| Crystal | System | Theory | Remark | Result |
|---|---|---|---|---|
| pyridine adsorbed on bare AlN(10-10) | coverage 1.08 per nm², intact | ωB97M-V//r2SCAN+rVV10 | not checked against measurements | adsorption energy (negative if bound) -1.97 eV |
| Hf(NMe2)4 adsorbed on Ru(0001), with a quarter layer of O in hcp hollows (2×2) | coverage 0.99 per nm², intact | r2SCAN+rVV10 | not checked against measurements | adsorption energy (negative if bound) -3.23 eV |
| Rh(acac)3 adsorbed on Rh(111) precovered with 7.6 H per nm² | 1.57 nm² cell, acac: acetylacetonate | RPBE//rev-vdW-DF2 | the same calculation in rev-vdW-DF2 missed its lab check on clean surfaces | adsorption energy (negative if bound) 1.92 eV; change in adsorption energy from the clean surface (positive if weaker) 0.37 eV |
| BMe3 adsorbed on hydroxylated monoclinic HfO2(-111), with 2.3 terminal OH and 2.3 bridging OH per nm² | coverage 0.76 per nm², intact | ωB97M-V//r2SCAN+rVV10 | not checked against measurements | adsorption energy (negative if bound) -1.00 eV |
| atomic Cl adsorbed on fluorinated wurtzite ZnO(10-10), with 11.9 F per nm² | coverage 0.75 per nm² | rev-vdW-DF2//r2SCAN+rVV10 | not checked against measurements; the gap nearly closes, so it's sensitive to the cell and method; the surface is metastable, as it has a lower form; a bond of the surface opens | adsorption energy (negative if bound) -1.31 eV; adsorption energy (against half a free Cl2 molecule) 0.10 eV |
| HfF$_{4}$ adsorbed on H-terminated Si(100)-(2×1) with one H per dimer atom | coverage 0.85 per nm², intact | ωB97M-V//r2SCAN+rVV10 | not checked against measurements | adsorption energy (negative if bound) -0.61 eV |
| CF3COOH adsorbed on bare Mo(110) | coverage 0.89 per nm², intact | r2SCAN+rVV10 | this method missed its lab check | adsorption energy (negative if bound) -2.39 eV |
| F$_{2}$ on fluorinated m-ZrO$_{2}$(-111), surface F density 18.0 × 10¹⁴ cm⁻² | coverage 0.75 per nm², intact | HSE06-D3//r2SCAN+rVV10 | not checked against measurements; the surface is metastable, as it has a lower form; at best metastable, as a reacted form is lower in r2SCAN+rVV10 | adsorption energy (negative if bound) -0.09 eV |
| NO adsorbed on the Al/Ir-terminated IrAl(110) surface | - | optB88-vdW//rev-vdW-DF2 | the same calculation in rev-vdW-DF2 missed its lab check | adsorption energy (negative if bound) -1.91 eV; formation energy (against NH3(g), H2O(g) and H2(g)) 2.19 eV |
| InCl3 adsorbed on bare Ge(100), with buckled dimers (p(2×2)) | coverage 0.78 per nm², intact | r2SCAN+rVV10 | this method missed its lab check; partly dissociated, with a bond stretched by over 18%; counts from the monomer, though the vapour can be largely dimers; at best metastable, as a reacted form is lower in r2SCAN+rVV10 | adsorption energy (negative if bound) -2.76 eV |
| H$_{2}$O$_{2}$ on the unhydroxylated, clean rutile TiO$_{2}$(110) slab | coverage 0.87 per nm², intact | rev-vdW-DF2//r2SCAN+rVV10 | depends on the slab's thickness | adsorption energy (negative if bound) -1.07 eV |
| H2O adsorbed on N/Ti-terminated TiN(100) | - | r2SCAN+rVV10//rev-vdW-DF2 | the same calculation in rev-vdW-DF2 missed its lab check | adsorption energy (negative if bound) -0.72 eV |